According to DFT (PBEsol), PbZrO3 (P4mm) (+1% biaxial strain in the (001) plane) has a strain normal to the (001) plane of -0.953 %.